Simulation summary

Formula & Space group & Case & experiment & Functional & Result \\
\hline
SrTaNO2 & Ima2 & -4.5% biaxial strain in the (001) plane, other dimensions held & unstrained SrTaNO2 (I4/mcm): band gap = 2.1 eV & GW (G0W0@PBEsol) & calculated electronic band gap 1.9 eV \\
Y3RuSn3Ge2 & P-62m & +1.5% uniaxial strain along [1-100], other dimensions held & - & r2SCAN & nearest-neighbor distance averaged over all atoms 2.893 Å; minimum distance from Y to its nearest neighbors 3.054 Å; maximum distance from Y to its first-shell neighbors 3.413 Å \\
Cu$_{2}$Pd$_{4}$YSi & R-3m & biaxially strained by -1.5% in the (0001) plane & - & PBEsol & mean density of states in a window of roughly ±0.2 eV centred on E$_{F}$ 0.461 states/eV per atom; strain-induced change in total energy 4.986 meV per atom; mean in-plane normal stress in the tension-positive convention -3.642 GPa \\
MoNi3Cu4 & P-4m2 & on the lattice of CoNi3Cu4 & - & LDA & calculated electronic band gap 0.0 eV \\